Calculations on SnCuYS3 (Ama2) with HSE06 yield an energy at which optical absorption first reaches 10 per micrometre of 3.115 eV, a R at 589 nm of 25.87 %, a n(589 nm) of 3.070, an extinction coefficient at 589 nm of 0.000, a n(193 nm) of 2.159 and an extinction coefficient at 193 nm of 1.926.

Calculations on Zn_Mg in PtMgO3 (R3c) (1 out of 8) with PBEsol yield an energy at which optical absorption first reaches 10 per micrometre of 1.860 eV, a R at 589 nm of 41.33 %, a n(589 nm) of 4.186, a n(193 nm) of 1.236 and an extinction coefficient at 193 nm of 1.077.

With DSH, we obtain for Mo2BiYN6 (C2/c) an energy at which optical absorption first reaches 10 per micrometre of 3.004 eV, a R at 589 nm of 26.36 %, a n(589 nm) of 3.111, an extinction coefficient at 589 nm of 0.000, a n(193 nm) of 2.595 and an extinction coefficient at 193 nm of 1.889.

Calculations on Pb2Rh2TiHfLi2 (P-4m2) with HSE06 yield an energy at which optical absorption first reaches 10 per micrometre of 1.989 eV, a R at 589 nm of 51.76 %, a n(589 nm) of 5.931, an extinction coefficient at 589 nm of 1.066, a n(193 nm) of 1.581 and an extinction coefficient at 193 nm of 2.595.

Calculations on c-boron phosphide with MGGAC yield an energy at which optical absorption first reaches 10 per micrometre of 4.242 eV, a R at 589 nm of 24.05 %, a n(589 nm) of 2.925, an extinction coefficient at 589 nm of 0.000, a n(193 nm) of 5.233 and an extinction coefficient at 193 nm of 1.862. In the lab, BP (F-43m) shows a refractive index of 3.26 (at 514.5 nm, 298 K, Brewster angle).

Calculations on Sn4Ge6S2Te5Se3 (Pm) with optB86b-vdW yield an energy at which optical absorption first reaches 10 per micrometre of 0.860 eV, a R at 589 nm of 68.35 %, a n(589 nm) of 4.474, an extinction coefficient at 589 nm of 5.155, a n(193 nm) of 1.020 and an extinction coefficient at 193 nm of 1.980.

Calculations on RbCsAu4As2 (F222) with r2SCAN+rVV10 yield an energy at which optical absorption first reaches 10 per micrometre of 1.303 eV, a R at 589 nm of 42.55 %, an extinction coefficient at 589 nm of 2.192, a n(193 nm) of 1.408 and an extinction coefficient at 193 nm of 1.093.

Calculations on CdCa2O3 (P-3m1) with r2SCAN yield an energy at which optical absorption first reaches 10 per micrometre of 4.096 eV, a R at 589 nm of 11.85 %, a n(589 nm) of 2.050, an extinction coefficient at 589 nm of 0.000, a n(193 nm) of 2.124 and an extinction coefficient at 193 nm of 0.836.

With optPBE-vdW, we obtain for RhCoAs2P2 (Pc) an energy at which optical absorption first reaches 10 per micrometre of 0.962 eV, a R at 589 nm of 50.23 %, a n(589 nm) of 5.210, an extinction coefficient at 589 nm of 1.820, a n(193 nm) of 1.424 and an extinction coefficient at 193 nm of 2.498.

With PBEsol, we obtain for Be4SO3 (Imma) an energy at which optical absorption first reaches 10 per micrometre of 6.126 eV, a R at 589 nm of 11.70 %, a n(589 nm) of 2.040, an extinction coefficient at 589 nm of 0.000, a n(193 nm) of 2.761 and an extinction coefficient at 193 nm of 0.307.

With BEEF-vdW, we obtain for Al2ScAg3O6 (C2/m) an energy at which optical absorption first reaches 10 per micrometre of 3.107 eV, a R at 589 nm of 20.21 %, a n(589 nm) of 2.633, an extinction coefficient at 589 nm of 0.004, a n(193 nm) of 1.364 and an extinction coefficient at 193 nm of 0.766.

Calculations on Cs2TeCl4I2 (I4/mmm) with PBEsol yield an energy at which optical absorption first reaches 10 per micrometre of 2.092 eV, a R at 589 nm of 30.31 %, a n(589 nm) of 3.362, an extinction coefficient at 589 nm of 0.520, a n(193 nm) of 2.226 and an extinction coefficient at 193 nm of 0.728.

Calculations on PbGe2Si5 (Fmm2) with mBJ yield an energy at which optical absorption first reaches 10 per micrometre of 2.133 eV, a R at 589 nm of 43.12 %, a n(589 nm) of 4.792, an extinction coefficient at 589 nm of 0.393, a n(193 nm) of 1.034 and an extinction coefficient at 193 nm of 2.582.

With B3LYP, we obtain for SrSe3 (P-421m) an energy at which optical absorption first reaches 10 per micrometre of 3.161 eV, a R at 589 nm of 23.78 %, a n(589 nm) of 2.904, an extinction coefficient at 589 nm of 0.000, a n(193 nm) of 2.096 and an extinction coefficient at 193 nm of 1.504.

With HSE06, we obtain for BaSbO3 (C2/m) an energy at which optical absorption first reaches 10 per micrometre of 2.584 eV, a R at 589 nm of 21.25 %, a n(589 nm) of 2.711, an extinction coefficient at 589 nm of 0.000, a n(193 nm) of 2.237 and an extinction coefficient at 193 nm of 0.481.

Calculations on Cu2HgSiSe2Te2 (Aem2) with r2SCANh yield an energy at which optical absorption first reaches 10 per micrometre of 2.026 eV, a R at 589 nm of 36.84 %, a n(589 nm) of 3.980, an extinction coefficient at 589 nm of 0.636, a n(193 nm) of 2.082 and an extinction coefficient at 193 nm of 1.861.

With GAM, we obtain for Ga2CuAsS2 (I-4m2) an energy at which optical absorption first reaches 10 per micrometre of 2.276 eV, a R at 589 nm of 26.93 %, a n(589 nm) of 3.089, an extinction coefficient at 589 nm of 0.433, a n(193 nm) of 1.959 and an extinction coefficient at 193 nm of 2.600.

Calculations on LuYO3 (Pnma) with r2SCAN yield an energy at which optical absorption first reaches 10 per micrometre of 5.703 eV, a R at 589 nm of 12.29 %, a n(589 nm) of 2.080, an extinction coefficient at 589 nm of 0.000, a n(193 nm) of 2.873 and an extinction coefficient at 193 nm of 0.821.

With PBEsol, we obtain for K3CsH4S2Se2 (P1) an energy at which optical absorption first reaches 10 per micrometre of 3.858 eV, a R at 589 nm of 10.71 %, a n(589 nm) of 1.973, an extinction coefficient at 589 nm of 0.000, a n(193 nm) of 1.977 and an extinction coefficient at 193 nm of 0.662.